Simulation summary

With r²SCAN + transition-state theory with r²SCAN vibrations, we obtain for CoSi (space group P2_13) (off-stoichiometric, +0.2 at.% Co) (remark: this method missed its lab check on diffusion in compounds; the vibrations' electronic state is unsure; a lower path may exist) a log10 of the mass-transport (non-tracer) diffusion coefficient of Si in cm²/s at 100 °C of -27.7, a log10 of the mass-transport (non-tracer) diffusion coefficient of Si in cm²/s at 300 °C of -18.9, a log10 of the mass-transport (non-tracer) diffusion coefficient of Si in cm²/s at 400 °C of -16.4 and an Arrhenius prefactor of the net-transport (non-tracer) diffusivity of Si of 0.007 cm²/s.